- paramontroseite VO2: r²SCAN shear modulus μ 59 GPa, Young's modulus E 145 GPa